Calculated properties

According to DFT-r2SCAN, PbTa₄C₄Sn in P3m1 (on the lattice of GeTa4C4Sn) has an avg. NN distance rNN of 2.143 angstrom and an average nearest-neighbor distance at the 4-coordinate Pb site of 2.929 angstrom.
According to DFT-r2SCAN, Sc₂GeSnO₆ in R3 has a computed VBM–CBM gap of 2.45 eV.
At the DFT-r2SCAN level, WTaCN in Pm (+4.5% biaxial strain in the (001) plane) shows a distance from tungsten to the furthest atom in its first coordination sphere of 2.300 angstrom and a lattice strain Δd/d0 of the (001) planes of -2.089 %.
At the DFT-PBEsol level, TaRu3 in Pm-3m (on the lattice of TaCo3) shows a density of electronic states g(E) within roughly 0.2 eV on either side of the Fermi level of 0.831 states/eV per atom and an avg. Fermi velocity vF of 6.274 10⁵ m/s.